InGa3N3As (P3m1) / PET-OMat-S (machine-learned potential) / V/N: 15 Å³/atom
potassium tetrafluoroindate (KInF4) (I-4m2) / GW (G₀W₀@PBE) / computed Eg: 7.6 eV
trirutile Cr2TeO6, under biaxial strain of +0.75% in the (001) plane / LDA+U (remark: not the ground state) / largest atomic spin magnetic moment: 2.816 μ_B; vs experiment: unstrained Cr2TeO6 (tetragonal, P42/mnm): ordered moment 2.5 μB (for Cr, neutron diffraction)
ordered PbZr0.5Hf0.5O3 (I4mm) / PBEsol / formation energy: -2.6 eV/atom
HfTa3C4 (Pm-3m) / PBEsol (remark: without LO-TO splitting) / highest-frequency Γ mode without LO–TO splitting: 666 cm-1
LuScAlN3 (I4mm) / PET-OMat-S (machine-learned potential) / lowest zone-center optical phonon frequency (negative if imaginary): -186.2 cm-1
ordered Si0.125Ge0.875 (Amm2) / GFN1-xTB (tight binding) / V/N: 24 Å³/atom
CoPtSi2 (Pmc21), under biaxial strain of +2.25% in the (001) plane / optB88-vdW / computed Eg: 0.0 eV